Computed values

NiCu2Zn (P4/mmm), at 12 GPa
functional: PBE
calculated bandgap energy: 0.00 eV

BaPr2MnO5 (P4/mbm)
functional: PBE+U
ΔHf: -3.09 eV atom⁻¹